First-principles data

## La2YTaO7 in Cmmm
HSE06@PBE results
calculated bandgap energy: 4.96 eV

## Pb2HgS2Se in P3m1
PBE results
formation energy per atom: -0.38 eV/atom